EuCrF5 (P21/c) by r²SCAN+U → enthalpy of formation -3.53 eV per atom
TbMgInCl6 (P-31c) by r²SCAN+rVV10 → enthalpy of formation -2.14 eV per atom
C16H13AuCl4N2 (Pc) by r²SCAN+rVV10 → enthalpy of formation -0.11 eV per atom
C8H14N4O4 (P-1) by r²SCAN+rVV10 → enthalpy of formation -0.45 eV per atom
AgCu(SO4)2 (R-3) by r²SCAN+U → enthalpy of formation -1.14 eV per atom
Hf-Zr-Au-Ga compound HfZrAu2Ga2 (P-6m2) by r2SCAN → enthalpy of formation -0.64 eV per atom
lanthanum cobalt nitride (LaCoN) (P4_2/mmc) by r2SCAN → enthalpy of formation -0.85 eV per atom
C17H14O (P-1) by r²SCAN+rVV10 → enthalpy of formation -0.05 eV per atom
barium calcium tin oxide (BaCaSn2O6) (Pmn2_1) by r2SCAN → enthalpy of formation -2.44 eV per atom
Sc-Ta-Ir compound ScTa2Ir9 (P4/mmm) by r2SCAN → enthalpy of formation -0.74 eV per atom
VW8 (I4/mmm) by r2SCAN → enthalpy of formation -0.05 eV per atom
Sr10Mg5W2Mo3O30 (C2/m) by r2SCAN → enthalpy of formation -2.95 eV per atom